We ran r²SCAN+U on the cesium cobalt chloride CsCoCl4 (space group F222) and found that its formation energy from the elements is -1.25 eV/atom.